BaCd [Pm-3m] by isotropic Eliashberg theory in PBEsol => superconducting Tc within the isotropic approximation to Eliashberg theory 0.2 K
Ge2Pd2Th [P4/nmm] by isotropic Eliashberg theory in r²SCAN => superconducting Tc within the isotropic approximation to Eliashberg theory 0.5 K
IrSi2 [Fm-3m] by isotropic Eliashberg theory in PBEsol => superconducting Tc within the isotropic approximation to Eliashberg theory 3.6 K
SrN2 [I4/mmm] by isotropic Eliashberg theory in PBEsol => superconducting Tc within the isotropic approximation to Eliashberg theory 0.0 K
BMo [I41/amd] by isotropic Eliashberg theory in PBEsol => superconducting Tc within the isotropic approximation to Eliashberg theory 0.5 K
LaIrAlSi [Cmcm] by isotropic Eliashberg theory in PBEsol => superconducting Tc within the isotropic approximation to Eliashberg theory 3.8 K
TcRu2Si2 [I4mm] by isotropic Eliashberg theory in r²SCAN => superconducting Tc within the isotropic approximation to Eliashberg theory 5.0 K
Heusler AlCu2Hf by isotropic Eliashberg theory in PBEsol => superconducting Tc within the isotropic approximation to Eliashberg theory 0.0 K
BiLa2Te [R-3m] by isotropic Eliashberg theory in PBEsol => superconducting Tc within the isotropic approximation to Eliashberg theory 0.0 K
BRh6Si3Y [P-6m2] by isotropic Eliashberg theory in PBEsol => superconducting Tc within the isotropic approximation to Eliashberg theory 0.0 K
TeTh [P-6m2] by isotropic Eliashberg theory in PBEsol => superconducting Tc within the isotropic approximation to Eliashberg theory 0.0 K
CdNa7 [Fm-3m] by isotropic Eliashberg theory in PBEsol => superconducting Tc within the isotropic approximation to Eliashberg theory 0.3 K
IrRaSb [P213] by isotropic Eliashberg theory in PBEsol => superconducting Tc within the isotropic approximation to Eliashberg theory 0.0 K
Ga2K [Imma] by isotropic Eliashberg theory in PBEsol => superconducting Tc within the isotropic approximation to Eliashberg theory 7.2 K
RuZn3 [P63/mmc] by isotropic Eliashberg theory in PBEsol => superconducting Tc within the isotropic approximation to Eliashberg theory 0.1 K
La3Mg [Pm-3m] by isotropic Eliashberg theory in PBEsol => superconducting Tc within the isotropic approximation to Eliashberg theory 6.5 K
BeB2 [P6/mmm] by isotropic Eliashberg theory in PBEsol => superconducting Tc within the isotropic approximation to Eliashberg theory 25.6 K
S4Sc5 [P-3m1] by isotropic Eliashberg theory in PBEsol => superconducting Tc within the isotropic approximation to Eliashberg theory 2.9 K
Cu2LiP2Y [P-3m1] by isotropic Eliashberg theory in PBEsol => superconducting Tc within the isotropic approximation to Eliashberg theory 0.0 K
C11b NbSi2 by isotropic Eliashberg theory in PBEsol => superconducting Tc within the isotropic approximation to Eliashberg theory 0.0 K [measured: NbSi2 (P6222): superconducting temperature 0.13 K]
LaRuSi3 [I4mm] by isotropic Eliashberg theory in r²SCAN => superconducting Tc within the isotropic approximation to Eliashberg theory 1.0 K
AgPd2Pt [Cmmm] by isotropic Eliashberg theory in PBEsol => superconducting Tc within the isotropic approximation to Eliashberg theory 0.0 K
Sc3PbN [Pm-3m] by isotropic Eliashberg theory in PBEsol => superconducting Tc within the isotropic approximation to Eliashberg theory 0.8 K
Ga2ZnZr [P4/mmm] by isotropic Eliashberg theory in PBEsol => superconducting Tc within the isotropic approximation to Eliashberg theory 0.0 K